compound	symmetry	system	method	result
rhombohedral CaMg2GaN3	R3m	-	r2SCAN	energy relative to competing phases 54 meV atom⁻¹
tetragonal RaCd2As2	I4/mmm	start: HSE06	G0W0@HSE06	lowest direct QP gap from one-shot GW starting from HSE06 0.78 eV; minimum direct gap minus fundamental gap (G0W0 on HSE06) 0.00 eV